Calculated properties

Crystal; System; Method; Remark; Result
ScF3(100) at its fivefold site; top Sc atom (originally bonded to 5 F) carrying 3 I (the surface has 3 F fewer), lateral cell area of 1.62 nm²; r2SCAN+rVV10; a state may be metastable; "Bader charge on Sc 2.08 e; total Bader charge of the ligands -1.87 e; outward atomic displacement of Sc 0.91 Å; shortest Sc–surface bond length 2.01 Å; number of remaining Sc–surface bonds 3"
amorphous phase of In-Ga-Zn-O with 2:3:1 cation stoichiometry; "O atom (bonded to 2 In, 1 Ga and 1 Zn; 3.45 Å from the defect) at interstitial H (charge +1; as a hydroxyl; nearest metals Ga at 2.4 Å, Zn at 2.8 Å, In at 2.8 Å, In at 3.4 Å and In at 3.5 Å)"; r²SCAN; "not checked against measurements; a learned potential made the glass; without the cell's charged background, about 0.2 eV higher per unit of positive charge; with the core hole its sign may differ"; "initial-state O 1s core-level shift (CLS) from the mean O binding energy in the defect-free film 0.99 eV; initial-state contribution to the O 1s binding energy shift, referenced to the same atom with no defect present 0.13 eV"
amorphous In-Ga-Zn oxide (In:Ga:Zn = 1:3:2); "H atom (of a hydroxyl; nearest O at 0.985 and 2.14 Å; its O has Ga at 2.01 Å (which has 5 O), Zn at 2.14 Å (4 O), In at 2.33 Å (6 O)) at interstitial H (charge +1; as a hydroxyl; nearest metals Ga at 2.5 Å, Zn at 2.7 Å, In at 2.8 Å, Ga at 3.4 Å and Ga at 3.4 Å)"; LAK on r2SCAN geometries; "such values missed their lab check, which had only other elements; a learned potential made the glass"; "C_Q (e²qQ/h) of ²H 0.242 MHz; asymmetry parameter η of the electric field gradient tensor 0.03"
Al0.75Sc0.25N:La (16.7 cat%), layered hexagonal structure with the layers fixed flat; on a wurtzite-phase (0001) template at -2% epitaxial strain, single quasirandom Al28Sc12La8N48 supercell; r²SCAN; not checked against measurements; total energy relative to the wurtzite-structure film 374.3 meV per formula unit
clean Mo(110); "reaction [C4H7O]* + MoCl5 → Cl* + [C4H7O]MoCl4* at a full inhibitor layer of butanal (bound by butanal → C4H7O* + ½ H2; 5.9 per nm²), less one molecule per cell,, lateral cell area: 1.54 nm²"; r2SCAN+rVV10; "not checked against measurements; from a constrained structure, not a true saddle; the top may be a constrained point on the way into the layer"; apparent activation energy relative to the separated reactants -1.39 eV
reaction Al(MeCp)(CH3)2* → Al(MeCp)(CH3)* + CH3* on Al/Sc-terminated Al3Sc(111); -; optB88-vdW//rev-vdW-DF2; the same calculation in rev-vdW-DF2 missed its lab check; "activation energy from the adsorbed reactant 0.49 eV; transition-state energy referenced to the vapor-phase reactant -1.11 eV"
methylated amorphous SiO2 (a model of SiOCH), with 2.8 Si-CH3 and 1.4 OH per nm²; "reaction C5H10F3OSi* + H* → C5H11F3OSi at a full inhibitor layer of (dimethylamino)dimethyl(3,3,3-trifluoropropyl)silane (bound by SiMe2(C2H4CF3)(NMe2) + H* → SiC5H10F3* + C2H7N; 0.7 per nm²), 1.45 nm² cell"; r2SCAN+rVV10; "this method missed its lab check on layers' densities and losses; a higher saddle may lie on the way; from a constrained structure, not a true saddle; one patch of a glass that a learned potential made; the saddle may be that of another motion; the slab may have a lower form"; reaction barrier 6.16 eV
amorphous In-Ga-Zn oxide (In:Ga:Zn = 4:1:1); "Zn atom (neighbours O at 1.92, 1.97, 2.03 and 2.44 Å; nearest metal Zn at 2.84 Å; 3.95 Å from the defect) at an O vacancy (charge +2; the missing O was bonded to 3 In and 1 Ga; nearest metals Ga at 1.6 Å, In at 2.1 Å, In at 2.5 Å, In at 2.8 Å and In at 3.3 Å)"; r²SCAN; "such values missed their lab check; a learned potential made the glass"; "nuclear quadrupole coupling constant C_Q of ⁶⁷Zn 36.7 MHz; asymmetry parameter η of the electric field gradient tensor 0.19"
gas-phase reaction Ti(NHMe)(OMe)3 → Ti(OMe)3 + NHMe; -; ωB97M-V//PBE0-D3(BJ); not checked against measurements; "bond dissociation energy at 298 K (as an enthalpy) 296.4 kJ/mol; reaction free energy at 298 K and 1 bar 237 kJ/mol; reaction free energy at 500 K and 1 bar 195 kJ/mol; reaction free energy at 700 K and 1 bar 154 kJ/mol"
bare TiN(100) surface; "reaction Mo(PhEt)2 → C16H19Mo* + H* (by C-H scission, on the surface's metal atoms; Mo(PhEt)2 = bis(ethylbenzene)molybdenum) at a full inhibitor layer of pyridine (bound by pyridine → C5H4N* + ½ H2; 4.5 per nm²), in-plane cell area 1.78 nm², pressure of the gas 10 Pa"; transition-state theory on r2SCAN+rVV10; "not checked against measurements; a structure isn't fully relaxed; its electronic state is in doubt; other bonds change too; the inhibitors move aside, over an unknown barrier; with estimated vibrations"; log10 of the reactive sticking coefficient at 250 °C -24.0
monoclinic (P21/c) ZrO2 with La on 12.5% of the cation sites, Ti on 6.25% of the cation sites and compensating vacancies on 3.12% of the O sites; stress-free, one quasi-random Zr26La4Ti2O62 cell; r2SCAN+rVV10; -; "CN_eff(O) 3.2; d_mean(O), bond length 2.135 Å"
amorphous phase of In-Ga-Zn-O with 5:1:3 cation stoichiometry; "O atom (bonded to 4 In; 3.38 Å from the defect) at an O vacancy holding one H (charge -1; as H on metal; the missing O was bonded to 1 Ga and 2 Zn; nearest metals In at 1.6 Å, In at 1.8 Å, Zn at 1.9 Å, Zn at 3.5 Å and In at 3.6 Å)"; r²SCAN; "not checked against measurements; a learned potential made the glass; it may ionize in a larger cell; metals trap two of the electrons, and in HSE06 such forms are almost never as stable as charge +1; without the cell's charged background, about 0.2 eV higher per unit of positive charge; with the core hole its sign may differ"; "initial-state O 1s core-level shift (CLS) from the mean O binding energy in the defect-free film 0.03 eV; initial-state contribution to the O 1s binding energy shift, referenced to the same atom with no defect present -0.01 eV"
gas-phase dissociation c-C4H7F → C4H7 (SMILES [CH]1CCC1) + F; parent molecule: fluorocyclobutane; B2GP-PLYP-D3(BJ)//ωB97X-D3(BJ); not checked against measurements; bond strength (BDE, 0 K) 4.89 eV
bare RuAl(110) surface; C atom (bonded to H and 2 C, and to Ru of the surface) of intact adsorbed Ru(EtCp)2, areal coverage of 1.00 per square nanometer; RPBE ΔSCF on r2SCAN+rVV10 geometries; "not checked against measurements; partly dissociated, with a bond stretched by over 18%; at best metastable, as a reacted form is lower"; C 1s core-level shift (CLS), vacuum-aligned by adding the adsorbate-free surface's work function, referenced to C bonded to H, 2 C and Ru in an isolated Ru(EtCp)2 molecule (heavy-neighbour distances 1.43, 1.43 and 2.18 Å) -0.69 eV
FSG (SiOF) with 7 at.% F (modeled as Si36F8O68); one H2O molecule, at the minimum-energy site of one simulation cell, centre 2.64 Å from the closest atom of the guest-free glass, closest contact H···O = 1.91 Å; PBE0-D3(BJ) on r2SCAN+rVV10 geometries; "not checked against measurements; the glass is a bond-switching model"; energy of solution from the gas phase (negative if energetically favourable) -0.43 eV
adsorbed NH2 on the hydroxylated (001) surface of monoclinic HfO2, with 7.6 bridging OH groups per nm²; non-dissociative adsorption, θ = 0.95 nm⁻²; r2SCAN+rVV10; -; "surface deformation energy 0.22 eV; adsorbate strain energy (distortion/interaction analysis) 0.03 eV; interaction energy between the deformed adsorbate and the deformed surface -1.29 eV; dispersion component of the adsorption energy from the nonlocal correlation functional -0.16 eV; change in zero-point energy upon adsorption 0.13 eV; highest harmonic vibrational frequency of the adsorbate 3545 cm^-1"